Simulation summary

formula & symmetry & system & method & remark & result \\
\hline
S₄Sc₂Zn & Fd3̄m & S_Zn defect & r2SCAN with HSE06 band edges & further charges may be stable & zero phonon line (electron capture at charge +1) 1.15 eV; relaxation energy (electron capture at charge +1) 0.59 eV; mean phonon energy (electron capture at charge +1) 26 meV; lower bound on the Huang Rhys factor (electron capture at charge +1) 22.8; classical barrier to nonradiative capture (electron capture at charge +1) 0.14 eV; emission peak if radiative (electron capture at charge +1) 0.56 eV \\
MoO₆Sc₂ & P4₂/mnm & (100) slab, O-terminated, with 2 O beneath & r²SCAN & - & outer atoms move out from slab middle (O) 0.03 Å \\
TaCrAlC & P6₃/mmc & randomly mixed alloy & r²SCAN & - & volume 13.1 Å³ per atom \\
La₃O₇W & P2₁/m & (001) slab, terminated by a half-occupied layer of O, with O beneath, from the bulk band edges & r2SCAN+U & - & electron affinity 2.33 eV \\
Hf₃N₈Y₅ & R3̄m & (011̄2) slab, terminated by 2 N, with Y₃Hf beneath & r²SCAN & - & work function 1.47 eV \\
B₂BiO₆Sc & R3̄ & Sn_Bi defect & DD-RSH-CAM & - & transition level above valence band (+1/-1) 3.43 eV; transition level below conduction band (+1/-1) 2.93 eV \\
O₁₆Sn₇Ti & Immm & Hᵢ defect & r2SCAN with HSE06 band edges & further charges may be stable & emission width at 300 K (hole capture at charge 0) 0.60 eV \\
marcasite-type FeP₂ & - & C_P defect & r2SCAN with HSE06 band edges & further charges may be stable & unpaired electrons (charge +2) 1; unpaired electrons (charge 0) 1; unpaired electrons (charge -1) 0.00 \\